Formula & Symmetry & Theory & Result \\
\hline
Ca12GaAu15 & R-3 & optB88-vdW & density of electronic states g(E) within roughly 0.4 eV on either side of the Fermi level 0.458 states/eV per atom \\
GeNb₃Ta₂ & Cmmm & r²SCAN & enthalpy of formation -0.16 eV atom⁻¹ \\